RPBE//r²SCAN+rVV10 run on δ-ZnCl2(100), reaction Zn(py)* + 2 Cl* → Zn vacancy + ZnCl2(py)(g) (py = pyridine) at a top Zn atom (originally bonded to 4 Cl), 1.82 nm² cell (remark: not checked against measurements) finished: desorption energy (E_des) of the etch product = 0.54 eV
ωB97M-V/SMD//B3LYP-D4 run on the second transition state in the aqueous cleavage of the Si-O bond of Si(OSiH3)3-OH (a cluster model of SiO2) by F⁻ with NH4⁺, 3 further explicit waters, etchant at 1 mol/L, its parts already together, associative path; at this point: H transfer (remark: a structure keeps a stray imaginary mode) finished: Wiberg bond index (WBI) for the Si-O bond to the departing group = 0.48, intrinsic atomic orbital partial charge on the central silicon atom = 1.90 e, IAO partial charge of the leaving oxygen atom = -0.78 e
PBEsol run on B31 NiSi, Mo–vacancy defect pair (Mo_Ni–V_Ni), in the most stable geometry along its diffusion pathway (remark: a rival form or path lies close; not checked against measurements) finished: lowest eigenvalue of the elastic dipole tensor (positive for lattice expansion) = -2.6 eV, intermediate eigenvalue of the elastic dipole tensor (positive for lattice expansion) = 0.2 eV, highest principal component of the elastic dipole tensor, P_max (positive for expansion of the host) = 8.6 eV
PBE0-D3(BJ)//ωB97X-D3(BJ) run on the gas-phase protolysis SiH2I2 + CH3OH → SiHI2OCH3 + H2 (remark: the same calculation in ωB97M-V missed its lab check on activation energies) finished: singlet TS enthalpy relative to isolated reactants (T = 298 K) = 104.6 kJ/mol
HSE06 ΔSCF run on bilayer of a-Al2O3 on top of a-InGaZn4O7, added N atom (bonded to 1 H at 1.00 Å, 1 Ga at 1.88 Å, 1 Al at 1.90 Å and 1 Zn at 1.95 Å; 0.4 Å into the amorphous Al2O3 from the interface) at an O vacancy with added NH (charge 0; at the interface) in a stack (remark: atoms' shifts narrowly missed their lab check; one small model of the interface; includes a wider rearrangement of the stack; atoms move off their sites) finished: N 1s BE vs. amorphous InGaZn4O7 VBM (calibrated to one measured line) = 394.95 eV
r²SCAN molecular dynamics run on bare Pt(111), one impact of a neutral 6.8 eV Xe atom, incident at 30° from the normal, on a line that passes 1.91 Å from Pt at the top and 0.58 Å from Pt at the top, slab at 0 K, depths below the host's highest atom, negative above it (remark: one trajectory, not a mean) finished: projectile nearest-neighbour distance after 161.7 fs = 2.83 Å, projectile nearest-neighbour distance after 197.7 fs = 3.38 Å, projectile nearest-neighbour distance after 233.7 fs = 3.81 Å, projectile nearest-neighbour distance after 269.7 fs = 4.27 Å, projectile nearest-neighbour distance after 305.7 fs = 4.76 Å
RPBE//rev-vdW-DF2 run on bond-breaking step that turns adsorbed CNH2 into adsorbed CNH plus hydrogen adatom on Si/Ti-terminated Ti5Si3(0001) (remark: its magnetic state may differ from rev-vdW-DF2's; the program warned about an electronic state; the barrier may be too low, as DFT didn't follow the whole path) finished: transition-state energy relative to the adsorbed reactant = 0.89 eV
ωB97M-V//ωB97X-D3(BJ) run on gas-phase dissociative electron attachment e⁻ + Si(NMe2)3(NEtMe) → Si(NMe2)3⁻ + NEtMe (remark: not checked against measurements) finished: thermochemical onset at 0 K = 3.19 eV